DFT results

formula, symmetry, case, theory, remark, result
Si3CGe2(100) surface, "Imm2, orthorhombic", 5.5 Å film, DFT (LDA), -, electronic DOS in a window of about ±0.2 eV centered on the Fermi energy 0.405 states/eV per atom
BeAlB(110) surface, "F-43m, cubic", 3.5 Å film, DFT (PBEsol), doubtful, electronic DOS in a window of about ±0.2 eV centered on the Fermi energy 0.195 states/eV per atom
AgCuAl(100) surface, "Imm2, orthorhombic", 6.0 Å film, r²SCAN+rVV10, -, electronic DOS in a window of about ±0.2 eV centered on the Fermi energy 0.309 states/eV per atom
Heusler TiRu2Al(110) surface, "Fm-3m, cubic", 12.8 Å film, DFT (LDA), -, electronic DOS in a window of about ±0.2 eV centered on the Fermi energy 0.721 states/eV per atom
4H-elemental silver(0001) surface, "P6_3/mmc, hexagonal", 16.4 Å film, SCC-DFTB (tight binding), -, electronic DOS in a window of about ±0.2 eV centered on the Fermi energy 0.341 states/eV per atom
TiGeSi, Fdd2, "(100) surface, 6.1 Å film", DFT (r2SCAN), -, electronic DOS in a window of about ±0.2 eV centered on the Fermi energy 0.648 states/eV per atom
monoclinic Cr3Se4(110) surface, -, 7.0 Å film, DFT (PBE), -, electronic DOS in a window of about ±0.2 eV centered on the Fermi energy 0.417 states/eV per atom; DOS spin polarization near EF 100 %; maximum local spin moment 3.126 Bohr magnetons
MnCo(11-20) surface, "P-6m2, hexagonal", 8.5 Å film, WC, doubtful, electronic DOS in a window of about ±0.2 eV centered on the Fermi energy 1.908 states/eV per atom
B2 CoTi, -, -, vdW-DF2, -, electronic DOS in a window of about ±0.2 eV centered on the Fermi energy 0.927 states/eV per atom; mean Fermi velocity ⟨vF⟩ 3.380 10⁵ m/s; DOS spin polarization near EF 44.58 %; maximum local spin moment 0.917 Bohr magnetons
body-centered tetragonal tin(101) surface, "I4/mmm, tetragonal", 11.0 Å film, PBE+SOC, doubtful, electronic DOS in a window of about ±0.2 eV centered on the Fermi energy 0.607 states/eV per atom
IrRhAl2, P4/mmm, "(110) surface, 4.2 Å film", DFT (LDA), -, electronic DOS in a window of about ±0.2 eV centered on the Fermi energy 0.652 states/eV per atom
Li2Mg(100) surface, "Cmcm, orthorhombic", 9.8 Å film, DFT (PBE), -, electronic DOS in a window of about ±0.2 eV centered on the Fermi energy 0.543 states/eV per atom